Li<sub>3</sub>Cd<sub>2</sub>SbO<sub>6</sub> in No. 70, interstitial H atom by the study of a defect in DD-RSH-CAM (with r2SCAN's lattice and size correction) => H⁺ interstitial formation energy for E<sub>F</sub> at the top of the valence band (DD-RSH-CAM, chemical potential set by H<sub>2</sub> gas) -2.91 eV